Si0.5Ge0.5(100) passivated with OH on the Si end and H on the Ge end of every dimer, switching sides from one dimer to the next in the row, surface Ge atom (bonded to H and 2 Ge, and to C of the adsorbate; 1.4 Å below the adsorbate-free surface's top heavy atom) beside reacted acetic acid (inserted into a surface Ge-Si bond), θ = 0.82 nm⁻² | r2SCAN+rVV10 (remark: one random arrangement of the alloy; other products may be lower) | r(Ge-H) 1.55 angstrom | smallest bonded Ge–Ge distance 2.42 angstrom | upper end of the Ge–Ge bond-length range 2.44 angstrom | r(Ge_surf–C_ads) 2.03 angstrom